| crystal | system | functional | remark | result |
|---|---|---|---|---|
| amorphous InZnO_x (In/Zn = 5/1) | O atom (neighbours In at 2.14 Å (which has 6 O), In at 2.15 Å (5 O), In at 2.15 Å (6 O), In at 2.17 Å (6 O)), defect-free, quenched sample 7, rearranged to a lower-energy structure, broadened by 1 eV, energy axis aligned to the experimental ZnO peak | LAK with a full core hole on r2SCAN geometries | such values missed their lab check; a learned potential made the glass | E_onset (O K-edge, σ = 0.25 Mb) 531.89 eV; centroid energy of the O K-edge absorption spectrum between 528 and 548 eV 538.66 eV; O K-edge XANES peak energy (peak 1 of 4) 533.4 eV; E_peak (O K-edge XAS, 2nd of 4 peaks) 535.8 eV; O K-edge absorption peak energy (3rd of 4 peaks) 538.8 eV; energy position of peak 4 of 4 in the O K-edge X-ray absorption near-edge structure 543.9 eV |
| amorphous Ga-Zn oxide (Ga:Zn = 1:5) | O atom (neighbours Ga at 1.84 Å (which has 4 O), Ga at 1.88 Å (4 O), Ga at 1.97 Å (3 O); 3.52 Å from the defect) at an O vacancy (charge 0; the missing O was bonded to 1 Ga and 3 Zn; nearest metals Ga at 1.6 Å, Zn at 1.7 Å, Zn at 2.6 Å, Zn at 2.8 Å and Ga at 3.2 Å), 1 eV broadening, energy scale calibrated to ZnO's measured peak | LAK with a full core hole on r2SCAN geometries | such values missed their lab check; a learned potential made the glass | E_onset (O K-edge, σ = 0.25 Mb) 532.51 eV; centroid energy of the O K-edge absorption spectrum between 528 and 548 eV 538.76 eV; O K-edge XANES peak energy (peak 1 of 3) 534.3 eV; E_peak (O K-edge XAS, 2nd of 3 peaks) 536.8 eV; O K-edge absorption peak energy (3rd of 3 peaks) 539.8 eV |
| amorphous Ga-Zn oxide (Ga:Zn = 1:2) | O atom (neighbours Ga at 1.80 Å (which has 4 O), Ga at 1.83 Å (4 O), Zn at 1.96 Å (4 O)), defect-free, quenched sample 7, 1 eV broadening, energy scale calibrated to ZnO's measured peak | r2SCAN with a full core hole | such values missed their lab check; a learned potential made the glass | E_onset (O K-edge, σ = 0.25 Mb) 532.80 eV; centroid energy of the O K-edge absorption spectrum between 528 and 548 eV 538.84 eV; O K-edge XANES peak energy (peak 1 of 2) 536.9 eV; E_peak (O K-edge XAS, 2nd of 2 peaks) 542.9 eV |
| reduced-density amorphous InGaZnO4 (ρ = 4.75 g cm⁻³) | O atom (neighbours Ga at 1.87 Å (which has 4 O), Ga at 1.88 Å (4 O), Zn at 1.91 Å (4 O)), quenched structure 5, no defects, broadening of 1 eV, energy axis shifted so the ZnO peak matches experiment | LAK with a full core hole on r2SCAN geometries | such values missed their lab check; a learned potential made the glass | E_onset (O K-edge, σ = 0.25 Mb) 532.60 eV; centroid energy of the O K-edge absorption spectrum between 528 and 548 eV 538.63 eV; O K-edge XANES peak energy (peak 1 of 2) 535.1 eV; E_peak (O K-edge XAS, 2nd of 2 peaks) 537.7 eV |
| Ga2O3 in the amorphous phase | O atom (neighbours Ga at 1.82 Å (which has 4 O), Ga at 1.93 Å (5 O), Ga at 1.95 Å (5 O)), quenched structure 8, no defects, broadening of 1 eV, energy axis shifted so the ZnO peak matches experiment | r2SCAN with half a core hole | such values missed their lab check; a learned potential made the glass | E_onset (O K-edge, σ = 0.25 Mb) 532.62 eV; centroid energy of the O K-edge absorption spectrum between 528 and 548 eV 539.51 eV; O K-edge XANES peak energy (peak 1 of 4) 536.0 eV; E_peak (O K-edge XAS, 2nd of 4 peaks) 539.4 eV; O K-edge absorption peak energy (3rd of 4 peaks) 542.4 eV; energy position of peak 4 of 4 in the O K-edge X-ray absorption near-edge structure 543.8 eV |
| amorphous GaZnO_x (Ga/Zn = 5/1) | O atom (neighbours Ga at 1.80 Å (which has 4 O), Ga at 1.83 Å (4 O), Zn at 2.03 Å (5 O)), quenched structure 7, no defects, broadening of 1 eV, energy axis shifted so the ZnO peak matches experiment | r2SCAN with half a core hole | such values missed their lab check; a learned potential made the glass | E_onset (O K-edge, σ = 0.25 Mb) 532.65 eV; centroid energy of the O K-edge absorption spectrum between 528 and 548 eV 539.70 eV; O K-edge XANES peak energy (peak 1 of 2) 534.8 eV; E_peak (O K-edge XAS, 2nd of 2 peaks) 538.4 eV |
| amorphous In-Ga-Zn oxide (In:Ga:Zn = 2:1:3) | O atom (neighbours Ga at 1.82 Å (which has 4 O), Zn at 1.97 Å (4 O), In at 2.19 Å (5 O)), defect-free, quenched sample 4, 1 eV broadening, energy scale calibrated to ZnO's measured peak | r2SCAN with half a core hole | such values missed their lab check; a learned potential made the glass | E_onset (O K-edge, σ = 0.25 Mb) 531.57 eV; centroid energy of the O K-edge absorption spectrum between 528 and 548 eV 538.62 eV; O K-edge XANES peak energy (peak 1 of 4) 533.5 eV; E_peak (O K-edge XAS, 2nd of 4 peaks) 534.9 eV; O K-edge absorption peak energy (3rd of 4 peaks) 537.5 eV; energy position of peak 4 of 4 in the O K-edge X-ray absorption near-edge structure 539.4 eV |
| amorphous InGaO_x (In/Ga = 1/2) | O atom (neighbours Ga at 2.05 Å (which has 5 O), In at 2.13 Å (4 O), Ga at 2.14 Å (6 O), In at 2.17 Å (6 O)), quenched structure 1, no defects, broadening of 1 eV, energy axis shifted so the ZnO peak matches experiment | r2SCAN with a full core hole | such values missed their lab check; a learned potential made the glass | E_onset (O K-edge, σ = 0.25 Mb) 531.74 eV; centroid energy of the O K-edge absorption spectrum between 528 and 548 eV 538.42 eV; O K-edge XANES peak energy (peak 1 of 2) 533.2 eV; E_peak (O K-edge XAS, 2nd of 2 peaks) 538.9 eV |